Computed values

a single Pt adatom on Si(100)-(2×1), with one Cl on each dimer atom by PBEsol (remark: the same calculation in r2SCAN+rVV10 missed its lab check on barriers; the adatom is metastable, as it's lower once it enters or rearranges the surface; it may sink or react before it hops) → adatom migration barrier for hopping in the most favourable direction 0.975 eV, activation energy for surface diffusion by hopping, second-lowest-barrier direction 0.975 eV
single Au adatom on uncoated InP(110) by HSE06//r2SCAN+rVV10 (remark: the same calculation in r2SCAN+rVV10 missed its lab check on barriers) → adatom migration barrier for hopping in the most favourable direction 0.210 eV, activation energy for surface diffusion by hopping, second-lowest-barrier direction 0.792 eV
individual tungsten atom adsorbed on the (110) surface of copper under an equibiaxial compressive strain of 1.5% by r2SCAN+rVV10 (remark: not checked against measurements; the adatom is metastable, as it's lower once it enters or rearranges the surface; the adatom is partly embedded, or the surface buckles under it) → adatom migration barrier for hopping in the most favourable direction 0.242 eV, activation energy for surface diffusion by hopping, second-lowest-barrier direction 1.899 eV, E$_{a}$ (exchange mechanism, adatom with surface atom) 0.007 eV
a single Pd adatom on Au(100) by PBEsol (remark: the same calculation in r2SCAN+rVV10 missed its lab check on barriers) → adatom migration barrier for hopping in the most favourable direction 1.003 eV, E$_{a}$ (exchange mechanism, adatom with surface atom) 0.418 eV
a single Co adatom on Al(111) with Ge in a quarter of its top layer by r2SCAN+rVV10 in VASP (remark: not checked against measurements; the adatom is metastable, as it's lower once it enters or rearranges the surface; functionals disagree on its spin; the added element's arrangement is assumed) → adatom migration barrier for hopping in the most favourable direction 0.316 eV
a single Al adatom on Rh(111) under 1.5% of biaxial tension by RPBE (remark: not checked against measurements) → adatom migration barrier for hopping in the most favourable direction 0.207 eV
a single Co adatom on Ru(0001) with Au in a quarter of its top layer by PBEsol (remark: not checked against measurements; the added element's arrangement is assumed) → adatom migration barrier for hopping in the most favourable direction 0.989 eV
individual gold atom adsorbed on the (0001) surface of titanium under an equibiaxial compressive strain of 3% by RPBE (remark: not checked against measurements; the program warned about an electronic state; the clean slab's structure differs between functionals) → adatom migration barrier for hopping in the most favourable direction 0.069 eV
a single Bi adatom on Pt(111) by PBEsol (remark: the same calculation in r2SCAN+rVV10 missed its lab check on barriers) → adatom migration barrier for hopping in the most favourable direction 0.216 eV
a single Mn adatom on Ag(100) by RPBE (remark: the same calculation in r2SCAN+rVV10 missed its lab check on barriers) → adatom migration barrier for hopping in the most favourable direction 0.462 eV, E$_{a}$ (exchange mechanism, adatom with surface atom) 0.333 eV
a single Zn adatom on Os(0001) by RPBE (remark: the same calculation in r2SCAN+rVV10 missed its lab check on barriers) → adatom migration barrier for hopping in the most favourable direction 0.101 eV